DFT results

crystal & space group & functional & remark & energy relative to the I-42m ordering [meV per atom] \\
\hline
Cu2GaMnSe4 & Ama2 & CHGNet 0.3.0 (machine-learned potential) & not the ground state & 6.528 \\
Al1 Na1 Se4 Zn2 & Aem2 & HSE06 & doubtful: it includes the strain energy of another functional's geometry & 23.88 \\
Ag1 Al1 Cd2 Se4 & Amm2 & r2SCAN & - & 92.63 \\
Ag2 Cu1 Sb1 Se4 & Pmm2 & HSE06 & doubtful: it includes the strain energy of another functional's geometry & 126.0 \\
O6 Pb1 Sn2 Sr1 & P4/nbm & HSE06 & - & 1.143 \\
As2 Sb1 Sn4 & P1 & r2SCAN & doubtful: it includes the strain energy of another functional's geometry & 13.88 \\
Ag1 Ga1 O4 Zn2 & C2 & vdW-DF-cx & doubtful: it includes the strain energy of another functional's geometry & 16.80 \\
Cd1 Cu2 Sn1 Te4 & P1 & rev-vdW-DF2 & doubtful: it includes the strain energy of another functional's geometry & 37.44 \\
ordered Mg0.25Hg0.75Se & Pc & PBEsol & - & -1.858 \\
Cu2 Hg1 S4 Sn1 & Ama2 & PET-OMat-S (machine-learned potential) & - & 58.09 \\
Ag2 Ge1 Mg1 Se4 & C2 & MACE-MPA-0 (machine-learned potential) & - & -16.80 \\
Ag2 Li2 S4 Ti1 & C2 & r2SCAN & doubtful: it includes the strain energy of another functional's geometry & -21.52 \\
ordered Cd0.75Hg0.25Te & Pc & HSE06 & - & -0.393 \\
As4 Cd2 Ge1 Sn1 & Aem2 & LDA & doubtful: it includes the strain energy of another functional's geometry & -0.874 \\
As4 In2 Mg1 Sn1 & C2 & r2SCAN & - & 4.400 \\
Ga1 In1 Na2 Te4 & Amm2 & LDA & doubtful: it includes the strain energy of another functional's geometry & 5.778 \\
Zn2CuGaSe4 & Amm2 & HSE06 & doubtful: it includes the strain energy of another functional's geometry & 49.45 \\
Cu1 Mg2 S4 Sc1 & Pmm2 & r²SCAN-L & doubtful: it includes the strain energy of another functional's geometry & 49.08 \\
Ag3AlS4 & Pc & r²SCAN-L & doubtful: it includes the strain energy of another functional's geometry & 11.17 \\
NaLi2MoO4 & P-421m & LAK & doubtful: it includes the strain energy of another functional's geometry & 457.2 \\
MgGa2GeN4 & Amm2 & PBEsol & doubtful: it relaxed to a cell whose proportions differ from the given one's by over 8% & 109.8 \\
Ag1 Al1 Cd2 S4 & Ama2 & HSEsol & doubtful: it includes the strain energy of another functional's geometry & 64.57 \\
Cu2 Mo1 Se4 & Ama2 & PET-OMat-S (machine-learned potential) & doubtful: it includes the strain energy of another functional's geometry & 233.7 \\
Bi1 Cu2 Sc1 Se4 & Amm2 & LDA & doubtful: it includes the strain energy of another functional's geometry & -6.381 \\
Ca2 Cd1 Se4 Zn1 & Amm2 & r²SCAN50 & doubtful: it includes the strain energy of another functional's geometry & 9.721 \\
AuCu2GaTe4 & Pmm2 & r²SCAN+SOC & doubtful: it includes the strain energy of another functional's geometry & 4.004 \\
Cu2ZnSiTe4 & P1 & LAK & doubtful: it includes the strain energy of another functional's geometry & 5.022 \\
Hg3 S4 Sn1 & Amm2 & r2SCAN & doubtful: it includes the strain energy of another functional's geometry & 10.68 \\
BeZnPb2As4 & C2 & PET-MAD-S 1.6 (machine-learned potential) & - & -5.501 \\
ordered AlAs0.25Sb0.75 & Amm2 & HSE06 & - & 13.39 \\
Bi4 Ca1 Cs4 Mg2 Sr1 & C2 & LDA & doubtful: it includes the strain energy of another functional's geometry & 8.154 \\
Cd2 Ge1 Se4 & Ama2 & PBEsol & doubtful: it relaxed to a cell whose proportions differ from the given one's by over 8% & 88.45 \\